DFT results

Calculations on tetragonal SnHfSr2O6 (space group P4/mmm) with SevenNet-0 (machine-learned potential) yield a formation energy from the elements of -2.83 eV per atom.
Calculations on Nb3Al5 (space group Pmmm) with SCAN (remark: doubtful: it includes the strain energy of another functional's geometry) yield a formation energy from the elements of -0.37 eV per atom.